DFT results

- WTi3O8 (Cm): MACE-MPA-0 (machine-learned potential) volume 12.3 Å³ per atom
- ordered In0.4Al0.6N (R-3m): GGA-PBE (remark: doubtful) electron effective mass 0.20 m₀
- Sr3SSe2 (P-6m2), lattice fixed to that of Ca3SSe2: PET-OMat-S+D3(BJ) (machine-learned potential) G_H 34.57 GPa, Hill Young's modulus E_H 92.16 GPa, single-crystal elastic constant C11 117.0 GPa, single-crystal elastic constant C12 79.19 GPa, single-crystal elastic constant C13 72.27 GPa, single-crystal elastic constant C33 148.7 GPa
- BaMn4O6 (P-4m2): r2SCAN meta-GGA max. atomic spin moment m_s 3.920 μB